formula & symmetry & system & method & remark & result & lab value \\
\hline
(100) Zr$_2$PtSi$_2$ surface & #127 & 12.7 Å thick film & v2-sregTM & - & DOS near E$_F$ (about ±0.2 eV) 0.509 states/eV per atom & - \\
MoCo3Al2 & P4/mmm & - & BLYP & doubtful: it includes the strain energy of another functional's geometry & formation energy per atom -0.33 eV atom⁻¹ & - \\
Ga4NPAs2 & Pmm2 & Si substituting for P, 1 in 4 & r²SCAN & - & unit-cell parameter a 3.733 Å; cell parameter along the b axis 7.605 Å; cell length c 5.327 Å; doped-site bond distance d$_{avg}$, averaged over the 4 nearest neighbours 2.391 Å; volumetric strain based on volume per atom 0.318 % & - \\
Sc4AsTe3 & I4/mmm & (100) surface, 5.7 Å film & GGA-PBEsol & - & electron work function 3.65 eV & - \\
(100) YZnNiGe$_2$ surface & #119 & 8.0 Å thick film & LDA & - & computed bandgap 0.00 eV & - \\
Mg$_3$ZrPd$_4$ & #123 & Va$_\text{Mg}$[0] (14-fold site), periodic cell with 32 atoms & BEEF-vdW & - & DOS near E$_F$ (about ±0.4 eV) 0.547 states/eV per atom & - \\
(010) ScZrZn$_3$ surface & #63 & 12.7 Å thick film & r²SCAN & - & DOS near E$_F$ (about ±0.2 eV) 0.760 states/eV per atom & - \\
rock-salt ScN & #225 & Re$_\text{Sc}$, 12.5% Re-doped & GGA-PBEsol & - & DOS near E$_F$ (about ±0.4 eV) 0.256 states/eV per atom & - \\
(010) Y$_2$CuAl$_3$ surface & #8 & 4.4 Å thick film & GGA-PBEsol & doubtful & DOS near E$_F$ (about ±0.2 eV) 0.847 states/eV per atom & - \\
MgTi$_4$InN$_2$ & #187 & P$_\text{N}$, 1 out of 8 & HSE12 & doubtful: the cell isn't fully relaxed & DOS near E$_F$ (about ±0.4 eV) 0.333 states/eV per atom & - \\
PtPd2Ni5 & Pmm2 & - & EV93 & - & DOS near E$_F$ (about ±0.4 eV) 1.372 states/eV per atom; spin polarization P close to the Fermi level -64.89 %; maximum local spin moment 0.821 Bohr magnetons & - \\
AgFeS$_2$ & #122 & Va$_\text{S}$[0], 40-atom host supercell, chemical potentials taken from the elemental phases & r²SCAN+rVV10 & doubtful: it includes the strain energy of another functional's geometry & E$_f$ 3.09 eV & - \\
Co$_2$PdNi & #187 & - & HSE06 & - & DOS near E$_F$ (about ±0.4 eV) 0.359 states/eV per atom; spin polarization P close to the Fermi level -33.19 %; maximum local spin moment 2.209 Bohr magnetons & - \\
Ag$_2$BiSbF$_8$ & #139 & - & WC & - & highest zone-center phonon frequency of the computed cell 403.2 cm-1 & - \\
TaNbMo$_2$S$_7$Se & #8 & - & r²SCAN+D3(BJ) & - & crystallographic density D$_x$ 5.606 g/cm3; avg. NN distance r$_{NN}$ 2.429 Å; unit-cell parameter a 25.14 Å; cell parameter along the b axis 3.274 Å; cell length c 5.678 Å; lattice parameter β (conventional cell) 102.9 ° & - \\
SnZrCl$_6$ & #148 & Al$_\text{Sn}$, 1 out of 4 & LAK & - & total spin magnetic moment of the cell 1 Bohr magnetons; maximum local spin moment 0.212 Bohr magnetons & - \\
B1 PbSe & - & Si$_\text{Pb}$, 1 out of 16 & HSE06 & - & computed max. energy gap near E$_F$ 0.517 eV; computed highest occupied to lowest unoccupied eigenvalue gap 0.517 eV & undoped PbSe (NaCl type, Fm-3m): band gap 0.26 eV (at L) \\
(100) tetragonal double perovskite Cs$_2$AgAuCl$_6$ surface & - & 14.4 Å thick film & GGA-PBEsol & - & ionization energy 6.11 eV & - \\
CaIrCoSi2 & I-4m2 & (100) surface, 4.0 Å film & GGA-PBEsol & - & γ$_{surf}$ 1.96 J/m² & - \\
TaNbWMo & #35 & Ta$_\text{W}$[0], 36-atom host supercell, chemical potentials taken from the elemental phases & OFR2 & doubtful: it includes the strain energy of another functional's geometry & E$_f$ -0.01 eV & - \\
(010) CeCoC$_2$ surface & #9 & 13.0 Å thick film & HISS & doubtful: this k-mesh is coarse for a metal & electron work function 2.85 eV & - \\
(100) TlFeS$_2$ surface & #12 & 5.0 Å thick film & mBEEF & - & computed bandgap 0.00 eV & - \\
(010) Sc$_2$S$_2$Te surface & #71 & 10.1 Å thick film & HSE06 & - & electron affinity (EA) 3.85 eV & - \\
Ti$_2$Sn$_3$S$_4$Se$_6$ & #8 & nanosheet, layer count 2 & r²SCAN-L & doubtful & ionization energy 5.97 eV & - \\